Calculated properties

| Formula | Symmetry | Case | Method | Remark | Substitution energy [eV] |
|---|---|---|---|---|---|
| 6H-Ta2Ba4O9 | P63/m | Ru_{Ta}, 1 in 4 | r²SCAN+D3(BJ) | doubtful: it includes the strain energy of another functional's geometry | 7.30 |
| normal spinel Al2MgO4 | - | Lu_{Mg}, 1 in 8 | r2SCAN | doubtful | 2.85 |
| Ti5Ge3 | P63/mcm | vanadium atom occupying a Ge lattice site, 1 in 12 | HSE06 | - | 2.74 |
| YRh2Zn3 | P6/mmm | Li substituting for Zn, 1 in 18 | PBEsol | - | 0.59 |
| HfLa3Sb5 | P63/mcm | Zr_{La}, 1 in 12 | MACE-MPA-0 (machine-learned potential) | - | 1.99 |
| Rh3BaGe2 | Imma | As_{Ge}, 1 in 12 | HSE06 | - | -0.32 |
| D0c AlPt3 | - | Li_{Al}, 1 in 8 | LDA | doubtful: it includes the strain energy of another functional's geometry | 1.56 |
| FeGa3 | P42/mnm | Hg substituting for Ga (3-fold site), 1 in 24 | r2SCAN | doubtful | 1.24 |
| TaLa2KO6 | C2/m | F_{O} (site 1 of 4), 1 in 24 | PBEsol | - | 0.38 |
| PdIrLaSb2 | Cmme | P_{Sb} (4-fold site), 1 in 12 | PET-MAD-S 1.6 (machine-learned potential) | - | -0.61 |
| Zn7S3Se4 | R3m | Cl substituting for Se (site 2 of 4), 1 in 12 | PBEsol | - | 1.24 |
| Ag3AsO4 | R3c | S_{O} (1-fold site), 1 in 16 | r2SCAN | - | 1.08 |